Simulation summary

r2SCAN with HSE06 band edges run on LaIr5 on InGaP2(001) (remark: this method failed its lab check) finished: electron barrier = 0.67 eV, hole barrier = 1.07 eV
r2SCAN with HSE06 band edges run on Lu5Si3/Si(001), with Se segregation (remark: this method failed its lab check) finished: electron barrier = 0.21 eV, hole barrier = 0.91 eV
r2SCAN with HSE06 band edges run on ScPd3/AlN(000-1) (remark: this method failed its lab check) finished: electron barrier = 2.31 eV, hole barrier = 3.30 eV
r2SCAN+rVV10 with HSE06 band edges run on Pt2Si(100)/InAs(100) stack (remark: this method failed a lab check: a barrier's change between two metals on one substrate) finished: electron barrier = -0.19 eV, hole barrier = 0.48 eV
r2SCAN+rVV10 with HSE06 band edges run on SrAg5(0001)/Mg2Sn(111) stack (remark: this method failed a lab check: a barrier's change between two metals on one substrate) finished: electron barrier = 0.01 eV, hole barrier = 0.03 eV
r2SCAN+rVV10 with HSE06 band edges run on MoSi2N4 monolayer supported on Au(100) (remark: this method failed a lab check: a barrier's change between two contacts, against spectra) finished: electron barrier = 0.88 eV, hole barrier = 1.497 eV
r2SCAN+rVV10 with HSE06 band edges run on Ni3Sn4(001)/BAs(110) stack (remark: this method failed a lab check: a barrier's change between two metals on one substrate) finished: electron barrier = 1.36 eV, hole barrier = 0.39 eV
r2SCAN+rVV10 with HSE06 band edges run on KCl(001) covered by Zn(0001) finished: electron barrier = 3.02 eV